Calculated properties

RPBE gives interfacial diffusion of Sn at the Ru(0001)/TiN(111) coincidence interface with Ti-terminated TiN (coincidence-site match of 16:13 surface cells, θ = 13.9°, TiN strain 0.3%, 0.3%) (remark: the same calculation in r2SCAN missed its lab check; an idealized interface) a migration energy of the substitutional tin–ruthenium vacancy complex along [2-1-10] of 2.27 eV and a migration energy of the substitutional tin–ruthenium vacancy complex along [01-10] of 2.27 eV.